{"formula": "SiB3(100) [Imma] deposited on SrSe(100) [Fm-3m]", "xc": "r2SCAN+rVV10 with HSE06 band edges", "barrier height for holes going from SiB3 to SrSe [eV]": 1.10, "barrier height for electrons going from SrSe to SiB3 [eV]": 0.348}
{"formula": "I4/mmm Rb2HgO2(001) on F-43m CuI(110)", "xc": "r2SCAN+rVV10 with HSE06 band edges", "barrier height for holes going from Rb2HgO2 to CuI [eV]": 1.17, "barrier height for electrons going from CuI to Rb2HgO2 [eV]": 2.01}
{"formula": "F-43m InP(100) on Fm-3m MgO(100)", "xc": "r2SCAN+rVV10 with HSE06 band edges", "barrier height for holes going from InP to MgO [eV]": 2.35, "barrier height for electrons going from MgO to InP [eV]": -2.96}
{"formula": "K2PdCl6(110) [Fm-3m] deposited on BaTiO3(110) [P4mm]", "xc": "r2SCAN+rVV10 with HSE06 band edges", "barrier height for holes going from K2PdCl6 to BaTiO3 [eV]": -1.10, "barrier height for electrons going from BaTiO3 to K2PdCl6 [eV]": -2.24}
{"formula": "MoS2(0001) [R3m] deposited on Ga2O3(0001) [R-3c]", "xc": "r2SCAN+rVV10 with HSE06 band edges", "barrier height for holes going from MoS2 to Ga2O3 [eV]": 1.61, "barrier height for electrons going from Ga2O3 to MoS2 [eV]": -1.62}
{"formula": "InSb(110) [F-43m] deposited on PbZrO3(100) [Pbam]", "xc": "r2SCAN+rVV10 with HSE06 band edges", "barrier height for holes going from InSb to PbZrO3 [eV]": 1.48, "barrier height for electrons going from PbZrO3 to InSb [eV]": -1.97}
{"formula": "ZrO2(001) [P42/nmc] deposited on CuCl(100) [F-43m], fit 2", "xc": "r2SCAN+rVV10 with HSE06 band edges", "barrier height for holes going from ZrO2 to CuCl [eV]": -2.70, "barrier height for electrons going from CuCl to ZrO2 [eV]": 0.625}
{"formula": "Zn3P2(001) [P42/nmc] deposited on InGaAs2(001) [P-4m2] [zincblende (100)]", "xc": "r2SCAN+rVV10 with HSE06 band edges", "barrier height for holes going from Zn3P2 to InGaAs2 [eV]": 0.212, "barrier height for electrons going from InGaAs2 to Zn3P2 [eV]": 0.824}